| Crystal | Symmetry | Method | Remark | Highest-frequency Γ mode without LO–TO splitting [cm-1] |
|---|---|---|---|---|
| WCrSi4 | No. 65 | LDA | without LO-TO splitting | 470 |
| In2AlP2As | No. 156 | PBEsol | without LO-TO splitting | 372 |
| HfZr2N3 | No. 164 | MACE-MPA-0 (machine-learned potential) | without LO-TO splitting | 481 |
| Hf3CN2 | Immm | SevenNet-l3i5 (machine-learned potential) | without LO-TO splitting | 616 |
| CoCuAl | No. 216 | PBEsol | without LO-TO splitting | 317 |
| RuCoSi4 | No. 12 | PBEsol | without LO-TO splitting | 428 |
| AgCuSnSe3 | No. 8 | PET-MAD-S 1.6 (machine-learned potential) | without LO-TO splitting | 230 |
| KAgBr2 | No. 164 | PBEsol | without LO-TO splitting | 149 |